Calculated properties

Crystal & System & Theory & Remark & Rise of the absorption edge [eV] & Optical effective mass of the holes [m_e] & Unscreened plasma energy [eV] \\
\hline
bulk InSb (F-43m) in which 3.12% of the antimony sites are occupied by silicon (impurity density 4.5×10²⁰ cm⁻³) & periodic array of neutral dopants, at the undoped r2SCAN+rVV10 lattice, no spin-orbit coupling & r²SCAN & the same calculation in HSE06 missed its lab check & 0.403 & 0.378 & 1.28 \\